Calculated properties

We ran PBEsol on Ca1 Cl4 K2 [C2/m] (remark: without LO-TO splitting) and found that its maximum zone-center phonon frequency (no LO-TO splitting) is 251 1/cm.
We ran MACE-MPA-0 (machine-learned potential) on ordered Mg0.5Cd0.25Zn0.25Se [P-4m2] (+2% biaxial (110) strain at constant perpendicular cell length) and found that its E_strained − E_unstrained is 6.416 meV/atom and its mean biaxial stress (tension positive) is 1.823 GPa.